When the (100) surface plane of La4Cu3Si in Pm, #6 is calculated with r²SCAN, the surface energy γ is 0.99 J/m².

When the (10-12) surface plane of HfSe in P-6m2, #187 is calculated with r²SCAN+rVV10, the surface energy γ is 1.69 J/m².

We ran r²SCAN on the (01-12) surface plane of Hf3NbMn8 in P3m1, #156 and found that its surface energy γ is 2.36 J/m².

When the (001) surface plane of T1-Mo5Si3 is calculated with r²SCAN, the surface energy γ is 2.42 J/m².

We ran r²SCAN+rVV10 on the (110) surface plane of Mg2ZnS3 in Cmc2_1, #36 and found that its surface energy γ is 0.67 J/m².

We ran r²SCAN+rVV10 on the (101) surface of ThTaN3 in Pnma and found that its surface energy γ is 2.06 J/m².

We ran r²SCAN on the (110) surface plane of ScIrCu in Imma, #74 and found that its surface energy γ is 1.88 J/m².

When the (112) surface plane of ScZr2Sb in P4_2/mmc, #131 is calculated with r²SCAN, the surface energy γ is 1.20 J/m².

When the (110) surface of ScFe2 in Fd-3m is calculated with r²SCAN, the surface energy γ is 2.07 J/m².

We ran r²SCAN+rVV10 on the (001) surface of KSb2Se4 in P-1 and found that its surface energy γ is 0.28 J/m².

When the (0001) surface plane of Zr2CH in P3m1, #156 is calculated with r²SCAN, the surface energy γ is 1.28 J/m².

When the (0001) surface plane of ZrBeB in P-6m2, #187 is calculated with r²SCAN, the surface energy γ is 2.85 J/m².

We ran r²SCAN on the (10-10) surface plane of AlTi6GeN4 in P-6m2, #187 and found that its surface energy γ is 1.73 J/m².

When the (10-13) surface plane of TiNbN2 in P6_3/mmc, #194 is calculated with r²SCAN, the surface energy γ is 1.92 J/m².

We ran r²SCAN on the (131) surface plane of Hf4GaN2 in Cmcm, #63 and found that its surface energy γ is 1.97 J/m².

We ran r²SCAN+D4 on the (100) surface of Ag4Ta7(PF6)F42 in P1 and found that its surface energy γ is 0.09 J/m².

When the (021) surface plane of SrV2O5 in Pmmn, #59 is calculated with r²SCAN, the surface energy γ is 0.85 J/m².

When the (001) surface of MgCu2Ga3 in Immm is calculated with r²SCAN, the surface energy γ is 0.91 J/m².

When the (001) surface plane of Y2CoAl4Ge2 in I4/mmm, #139 (non-spin-polarized) is calculated with r²SCAN, the surface energy γ is 0.99 J/m².

When the (201) surface plane of Fe13Ir3 in P4/mmm, #123 is calculated with r²SCAN, the surface energy γ is 2.67 J/m².

When the (101) surface of Ba4Cu2Sc2O9 in Fmmm is calculated with r²SCAN (remark: may be polar), the surface energy γ is 0.96 J/m².

We ran r²SCAN on the (100) surface plane of CuZr15O32 in P1, #1 (remark: perhaps lowered by a distortion) and found that its surface energy γ is 1.33 J/m².

We ran r²SCAN+rVV10 on the (010) surface plane of Cu2HgSnSe3S in Cm, #8 and found that its surface energy γ is 0.54 J/m².

We ran r²SCAN on the (0001) surface of Hf5GaSn3 in P63/mcm and found that its surface energy γ is 1.68 J/m².

When the (11-20) surface plane of MgZn4Te5 in P3m1, #156 is calculated with r²SCAN+rVV10, the surface energy γ is 0.39 J/m².

We ran r²SCAN on the (100) surface plane of La32N31Se in Pm-3m, #221 and found that its surface energy γ is 0.57 J/m².

When the (100) surface plane of Cd3SiO5 in P4/nmm, #129 is calculated with r²SCAN+rVV10, the surface energy γ is 1.26 J/m².

We ran r²SCAN on the (320) surface of Lu2TiO5 in Ama2 and found that its surface energy γ is 1.05 J/m².

We ran r²SCAN+rVV10 on the (010) surface of Tl3VSe2S2 in Fmm2 and found that its surface energy γ is 0.27 J/m².

We ran r²SCAN+rVV10 on the (10-2) surface plane of KAgHfTe3 in P2_1/m, #11 and found that its surface energy γ is 0.40 J/m².

We ran r²SCAN on the (10-13) surface plane of Zr2VRe3 in P6_3/mmc, #194 and found that its surface energy γ is 2.97 J/m².

We ran r²SCAN+rVV10 on the (110) surface plane of CaGe2B2O8 in P-1, #2 and found that its surface energy γ is 1.03 J/m².